Calculated properties

DFT-PBEsol run on HgZnS2 [P3m1] finished: elastic-constant Debye temperature T_D = 226.3 K